Crystal, Case, Method, Remark, Lower bound on the imaginary frequency of the transition state [cm-1]
amorphous SiO2 with 4.1 OH per nm², "reaction O-H* + O-Ti(C5Me5)(OMe)2* → (O)2Ti(C5Me5)(OMe)* + MeOH (later ligand exchange; following O-H* + Ti(C5Me5)(OMe)3 → O-Ti(C5Me5)(OMe)2* + MeOH; the grafted Ti is bonded to one O of the surface), 1.45 nm² cell", r²SCAN+rVV10, one patch of a glass that a learned potential made; so low a frequency is only rough, 104
(0001) face of beta-Si₃N₄ carrying 6.0 NH₂ and 6.0 NH groups per square nanometer, "etch step (*N)2(*NH)Si(CH3) + H2O(g) → (*N)2(*NH)Si(OH) + CH4(g) (H2O replacing CH3), simulation cell of 1.50 nm²", r²SCAN+rVV10, the saddle may be that of another motion; so low a frequency is only rough, 70